When AlScCuSe2Te2 (C2, #5) is calculated with r2SCAN, the ρ is 4.654 g/cm³, the mean nearest-neighbour (NN) spacing is 2.461 Å, the a is 7.413 Å, the length of lattice vector b is 12.52 Å, the c is 5.545 Å and the β (conventional cell) is 130.5 °.
Experiment gives POBr3 (phase not stated) a density of 3.428 g/cm³ (90 K). We ran HSE06+D3 on phosphorus oxybromide (Pmn21, #31) and found that its ρ is 2.731 g/cm³, its mean nearest-neighbour (NN) spacing is 1.883 Å, its a is 10.57 Å, its length of lattice vector b is 6.026 Å, its c is 5.475 Å and its mean first-shell distance at the Br site is 2.166 Å.
When PN2Cl5 (P1, #1) is calculated with r2SCAN+D3(BJ), the ρ is 1.890 g/cm³, the mean nearest-neighbour (NN) spacing is 1.821 Å, the a is 5.872 Å, the length of lattice vector b is 6.014 Å, the c is 6.334 Å and the mean first-shell distance at the Cl site is 2.069 Å.
When C11H20P2O3 (P1) is calculated with rVV10, the ρ is 1.272 g/cm³, the mean nearest-neighbour (NN) spacing is 1.159 Å, the a is 5.912 Å, the length of lattice vector b is 7.808 Å and the c is 7.894 Å.